Calculated properties

compound  space group  system  theory  calculated lowest direct bandgap [eV]
rhombohedral Al3In4As4P3  R3m  at 6 GPa  r²SCAN  1.288